First-principles data

Cr<sub>5</sub>O<sub>12</sub> (P2<sub>1</sub>3)
functional: r²SCAN+U
ρ<sub>calc</sub>: 2.90 g/cc
ΔE vs. competing phases: 9 meV atom⁻¹

chalcopyrite MgSiP<sub>2</sub>
functional: r²SCAN
ρ<sub>calc</sub>: 2.28 g/cc
ΔE vs. competing phases: -77 meV atom⁻¹
energy of cohesion: 3.81 eV atom⁻¹
measured: density 2.29 g/cm³ (chalcopyrite, from lattice constants)

Hg(IO<sub>3</sub>)<sub>2</sub> (P2<sub>1</sub>/c)
functional: r²SCAN+rVV10
ρ<sub>calc</sub>: 6.69 g/cc
ΔE vs. competing phases: 16 meV atom⁻¹
energy of cohesion: 2.69 eV atom⁻¹

FeIr (Pm-3m)
functional: r²SCAN
ρ<sub>calc</sub>: 15.41 g/cc
ΔE vs. competing phases: -56 meV atom⁻¹
energy of cohesion: 6.09 eV atom⁻¹
DOS at the Fermi level: 0.24 per eV per atom

KBiTe<sub>2</sub> (R-3m)
functional: r²SCAN+rVV10
ρ<sub>calc</sub>: 5.75 g/cc
ΔE vs. competing phases: -60 meV atom⁻¹
energy of cohesion: 2.85 eV atom⁻¹

BaGe<sub>2</sub>PN<sub>5</sub> (Pna2<sub>1</sub>)
functional: r²SCAN+rVV10
ρ<sub>calc</sub>: 5.35 g/cc
ΔE vs. competing phases: 33 meV atom⁻¹
energy of cohesion: 4.90 eV atom⁻¹

AgTiS<sub>2</sub> (P6<sub>3</sub>/mmc)
functional: r²SCAN
ρ<sub>calc</sub>: 4.74 g/cc
ΔE vs. competing phases: 68 meV atom⁻¹
energy of cohesion: 4.42 eV atom⁻¹
DOS at the Fermi level: 0.42 per eV per atom

BaSc<sub>4</sub>O<sub>6</sub> (Cmcm)
functional: r²SCAN
ρ<sub>calc</sub>: 4.95 g/cc
ΔE vs. competing phases: 139 meV atom⁻¹
energy of cohesion: 6.57 eV atom⁻¹
DOS at the Fermi level: 0.40 per eV per atom

Fe3Co9Si4 (Pm-3m)
functional: r²SCAN
ρ<sub>calc</sub>: 7.77 g/cc
ΔE vs. competing phases: -5 meV atom⁻¹
energy of cohesion: 5.08 eV atom⁻¹
DOS at the Fermi level: 0.18 per eV per atom

Sr<sub>2</sub>AlVO<sub>6</sub> (Fm-3m)
functional: r²SCAN+rVV10
ρ<sub>calc</sub>: 5.35 g/cc
ΔE vs. competing phases: 47 meV atom⁻¹
energy of cohesion: 6.15 eV atom⁻¹

TaW (Cmmm)
functional: r²SCAN
ρ<sub>calc</sub>: 18.01 g/cc
ΔE vs. competing phases: -6 meV atom⁻¹
energy of cohesion: 8.07 eV atom⁻¹
DOS at the Fermi level: 0.67 per eV per atom

La<sub>9</sub>BiP<sub>6</sub>S<sub>2</sub> (P2/m)
functional: r²SCAN
ρ<sub>calc</sub>: 5.58 g/cc
ΔE vs. competing phases: 23 meV atom⁻¹
energy of cohesion: 5.48 eV atom⁻¹
DOS at the Fermi level: 0.24 per eV per atom

TiNb3S8 (P2/m)
functional: vdW-DF-cx
ρ<sub>calc</sub>: 4.35 g/cc
ΔE vs. competing phases: 36 meV atom⁻¹
DOS at the Fermi level: 0.37 per eV per atom

monoclinic ScOF
functional: r²SCAN
ρ<sub>calc</sub>: 3.87 g/cc
ΔE vs. competing phases: -28 meV atom⁻¹
energy of cohesion: 6.66 eV atom⁻¹

VWO<sub>5</sub> (Pmn2<sub>1</sub>)
functional: r²SCAN+U
ρ<sub>calc</sub>: 5.77 g/cc
ΔE vs. competing phases: 56 meV atom⁻¹

Zr4RhH12 (Im-3m)
functional: r²SCAN
ρ<sub>calc</sub>: 5.64 g/cc
energy of cohesion: 3.55 eV atom⁻¹
DOS at the Fermi level: 0.181 per eV per atom

Ti<sub>3</sub>BeB<sub>5</sub> (Pmma)
functional: r²SCAN
ρ<sub>calc</sub>: 4.30 g/cc
ΔE vs. competing phases: 22 meV atom⁻¹
energy of cohesion: 6.37 eV atom⁻¹
DOS at the Fermi level: 0.22 per eV per atom

Co3TiO8 (P21/c)
functional: r²SCANh
ρ<sub>calc</sub>: 5.49 g/cc
ΔE vs. competing phases: 150 meV atom⁻¹

CaO<sub>2</sub> (Pnnm)
functional: r²SCAN
ρ<sub>calc</sub>: 3.22 g/cc
ΔE vs. competing phases: 73 meV atom⁻¹
energy of cohesion: 4.68 eV atom⁻¹
measured: CaO2 (I4/mmm): density 3.23 g/cm³

PmPt<sub>2</sub>B<sub>2</sub>C (I4/mmm)
functional: r²SCAN
ρ<sub>calc</sub>: 11.96 g/cc
ΔE vs. competing phases: 33 meV atom⁻¹
DOS at the Fermi level: 0.20 per eV per atom

YCoN (P4<sub>2</sub>/mmc)
functional: r²SCAN
ρ<sub>calc</sub>: 6.24 g/cc
ΔE vs. competing phases: 327 meV atom⁻¹
energy of cohesion: 5.52 eV atom⁻¹
DOS at the Fermi level: 0.52 per eV per atom

Li<sub>3</sub>Pd<sub>4</sub>Be<sub>16</sub>Al (I-42m)
functional: r²SCAN
ρ<sub>calc</sub>: 4.46 g/cc
ΔE vs. competing phases: -11 meV atom⁻¹
energy of cohesion: 3.90 eV atom⁻¹
DOS at the Fermi level: 0.18 per eV per atom

Y<sub>5</sub>N<sub>3</sub>F<sub>4</sub> (I4/mmm)
functional: r²SCAN+D4
ρ<sub>calc</sub>: 5.86 g/cc
ΔE vs. competing phases: 146 meV atom⁻¹
DOS at the Fermi level: 0.20 per eV per atom

ScRh<sub>4</sub>Zn<sub>3</sub> (R-3m)
functional: r²SCAN
ρ<sub>calc</sub>: 9.66 g/cc
ΔE vs. competing phases: 5 meV atom⁻¹
energy of cohesion: 4.40 eV atom⁻¹
DOS at the Fermi level: 0.44 per eV per atom

BiGaO3 (Pm)
functional: r²SCAN
ρ<sub>calc</sub>: 8.33 g/cc
energy of cohesion: 4.40 eV atom⁻¹

Ag3Ru4Te9Br (P21)
functional: r²SCAN+rVV10
ρ<sub>calc</sub>: 8.19 g/cc
ΔE vs. competing phases: 58 meV atom⁻¹
energy of cohesion: 3.85 eV atom⁻¹
DOS at the Fermi level: 0.02 per eV per atom

Cs<sub>2</sub>Pd<sub>3</sub>SnSe<sub>6</sub> (R-3m)
functional: r²SCAN+rVV10
ρ<sub>calc</sub>: 5.78 g/cc
ΔE vs. competing phases: -29 meV atom⁻¹
energy of cohesion: 3.66 eV atom⁻¹

CaMn<sub>2</sub>Nb<sub>3</sub>O<sub>9</sub> (P3c1)
functional: r²SCAN
ρ<sub>calc</sub>: 5.34 g/cc
ΔE vs. competing phases: 119 meV atom⁻¹
energy of cohesion: 6.15 eV atom⁻¹
DOS at the Fermi level: 0.20 per eV per atom

TiNbO4 (P-1)
functional: r²SCAN+U
ρ<sub>calc</sub>: 5.02 g/cc

Ga<sub>2</sub>AlP<sub>3</sub> (P3m1)
functional: r²SCAN
ρ<sub>calc</sub>: 3.52 g/cc
ΔE vs. competing phases: 2 meV atom⁻¹
energy of cohesion: 3.83 eV atom⁻¹

Bi2SbTe (R-3m)
functional: r²SCAN+rVV10
ρ<sub>calc</sub>: 8.57 g/cc
ΔE vs. competing phases: 84 meV atom⁻¹
energy of cohesion: 2.64 eV atom⁻¹
DOS at the Fermi level: 0.73 per eV per atom

Y5Bi2O6F9 (C2)
functional: r²SCAN
ρ<sub>calc</sub>: 6.29 g/cc
ΔE vs. competing phases: 19 meV atom⁻¹
energy of cohesion: 5.89 eV atom⁻¹